First-principles data

| compound | symmetry | functional | density of states within about 0.2 eV of the Fermi energy [states/eV per atom] |
|---|---|---|---|
| Ta2W3C2N3 | P3m1 | hybrid DFT (HSE06) | 0.159 |